Computed values

Ag4Zn5Ga2 in P2/m / r2SCAN / average net Bader charge per Ag atom -0.21 e / average net Bader charge per Zn atom 0.16 e / average net Bader charge per Ga atom 0.01 e
Fe3Pt4Ag in P4/mmm / r2SCAN / average net Bader charge per Fe atom 0.82 e / average net Bader charge per Pt atom -0.67 e / average net Bader charge per Ag atom 0.20 e
Ca2NiCuSn4 in Amm2 / r2SCAN / average net Bader charge per Ca atom 1.41 e / average net Bader charge per Ni atom -0.65 e / average net Bader charge per Cu atom -0.52 e / average net Bader charge per Sn atom -0.41 e
monoclinic Ca₃Pd₂Sn₃ in C2/m, no. 12 / r2SCAN / average net Bader charge per Ca atom 1.37 e / average net Bader charge per Pd atom -1.01 e / average net Bader charge per Sn atom -0.70 e
monoclinic Tl₂Cr₂VSe₆ in C2/m, no. 12 / r2SCAN / average net Bader charge per Tl atom 0.61 e / average net Bader charge per Cr atom 1.25 e / average net Bader charge per V atom 1.44 e / average net Bader charge per Se atom -0.86 e
monoclinic SrCr₂F₆ in C2/m, no. 12 / r2SCAN+U / average net Bader charge per Sr atom 1.75 e / average net Bader charge per Cr atom 1.59 e / average net Bader charge per F atom -0.82 e
Ta2Nb9 in C2/m / r2SCAN / average net Bader charge per Ta atom -0.15 e / average net Bader charge per Nb atom 0.03 e
orthorhombic ZrCoNi in Imma, no. 74 / r2SCAN / average net Bader charge per Zr atom 1.41 e / average net Bader charge per Co atom -0.63 e / average net Bader charge per Ni atom -0.78 e